When the calcium platinum palladium boride CaPt₃PdB [No. 191] is calculated with r2SCAN meta-GGA, the ΔHf is -0.72 eV atom⁻¹.

We ran DFT (PBEsol) on Y₆In₅Ga intermetallic [No. 65] and found that its ΔHf is -0.56 eV atom⁻¹.